First-principles data

Calculations on GaInCu$_{2}$O$_{4}$ (space group No. 164) with PBE yield a bulk modulus of 126 GPa.
Calculations on Sn$_{2}$ZrBa$_{3}$O$_{9}$ (space group No. 123) with MACE-MPA-0 (machine-learned potential) yield a bulk modulus of 137 GPa.
Calculations on Zn$_{2}$Hg$_{3}$Mg$_{3}$Se$_{8}$ (space group No. 35) with PBEsol yield a bulk modulus of 53 GPa.
Calculations on Pb3S2Se (space group I4/mmm) with PET-OMAD-S (machine-learned potential) yield a bulk modulus of 51 GPa.